Computed values

Ni$_4$Al$_3$Ge in R3 was studied in DFT (r2SCAN), where its rms electron velocity at the Fermi level equals 5.69 10⁵ m/s, its a-axis plasma energy ħω_p equals 4.02 eV, its plasma frequency for light polarized along b equals 4.02 eV and its ħω_p,c equals 4.23 eV.

Within a sum over the Fermi surface (r2SCAN on r2SCAN+D4's structure, without spin-orbit coupling), Sb10Te3 in R-3m is found to have an rms electron velocity at the Fermi level of 5.61 10⁵ m/s, a ρλ of 190.0 10⁻¹⁶ Ω m², a ρλ along the best axis of 154.7 10⁻¹⁶ Ω m², a resistivity × electron MFP, worst axis of 348.7 10⁻¹⁶ Ω m² and a charge-current spin polarization P$_j$ (majority spin positive) of 0.00 %.